DFT results

Crystal & Space group & System & Theory & Average volume per atom [A^3/atom] \\
\hline
InScO3 & P63/mmc & P = 3 GPa & GGA-PBEsol & 12.6 \\
Ge2Si3 & R3m & biaxially strained by +2% in the (0001) plane & GFN1-xTB (tight binding) & 23.5 \\